DFT results

GGA-PBE predicts that Na3H6TaO7 (space group R3) (+0.8% biaxial strain parallel to (0001)) (remark: doubtful) has a mh* (harmonic average over directions) of 5.110 m0.
GGA-PBE gives Al2PSb (space group P3m1) a volumetric mass density of 3.400 g/cm³, a mean NN distance of 2.471 Å, a cell length a of 4.131 Å, a lattice parameter c of 6.831 Å and an average distance from the Al site to its 4 nearest neighbors of 2.545 Å.
HSE06@PBE gives α-LiFeO2-type LiInO2 (-1.5% biaxial strain parallel to (001)) a calculated min. direct gap of 4.093 eV.
revPBE+U gives AgCrTe2 (space group R3m) (+2% biaxial strain parallel to (0001)) a net magnetization of 0.8 μ_B/atom.
PET-OMat-S (machine-learned potential) predicts that MnAu (space group R-3m) (remark: not the ground state) has a mean atomic volume of 17 A^3/atom.
GGA-PBEsol predicts that cassiterite (SnO2) (+1.6% uniaxial strain parallel to [001]) has a lowest ω_opt(Γ) (< 0 if imaginary) of 107.4 1/cm.
GGA-PBE predicts that HfGeO4 (space group P-4m2) (remark: doubtful: the cell is unstable against strain in DFT) has a C11 of 238.8 GPa, a C12 of 259.6 GPa, a C13 of 72.84 GPa, a C33 of 179.1 GPa and a C44 of -657.1 GPa.
PBE0@PBE predicts that BeCd2HgTe4 (space group Pm) (-0.75% biaxial strain in the (010) plane) has a calculated min. direct gap of 2.027 eV.